Calculated properties

| formula | space group | system | method | remark | ²⁹Si isotropic hyperfine coupling constant [MHz] | anisotropic HF interaction constant b for ²⁹Si (defined by A∥ = a + 2b) [MHz] |
|---|---|---|---|---|---|---|
| diamond cubic Si | Fd-3m | Sb on Si's site next to a vacancy of Si, charge 0, spin 1/2, about Cs symmetry, nucleus: Si with 3 Si at 2.34 to 2.35 Å, with the most spin | r2SCAN on HSE06 geometries | the ground state is unsure; the isotropic part lacks core polarization | -336 | -54.6 |
| α-quartz SiO$_{2}$ | - | Si interstitial (Si$_\text{i}$), charge +1, spin 1/2, about C1 symmetry, nucleus: Si with 2 O at 1.61 to 1.85 Å and 1 Si at 2.30 Å, part of the defect and with the most spin | r2SCAN on HSE06 geometries | the state is in doubt; the isotropic part lacks core polarization | -711 | -74.2 |
| 4H-SiC | - | Mg–H complex (Mg$_\text{Si}$–H$_\text{i}$), 4H polytype, charge +1, spin 1, on the quasi-cubic site of Si, about Cs symmetry, nucleus: Si with 4 C at 1.87 to 1.89 Å, 1.87 Å from the atom with the most spin, mean of 2 alike | HSE06 hybrid DFT | the isotropic part lacks core polarization | 11.4 | -0.80 |
| β-Si$_{3}$N$_{4}$ | P6$_{3}$/m | Mg–O complex (Mg$_\text{Si}$–O$_\text{N}$), charge 0, spin 1/2, on the N site with 3 Si at a mean 1.74 Å, about C1 symmetry, nucleus: Si with 4 N at 1.73 to 1.74 Å, 3.34 Å from the atom with the most spin | PBEsol on HSE06 geometries | the isotropic part lacks core polarization | 4.29 | -0.39 |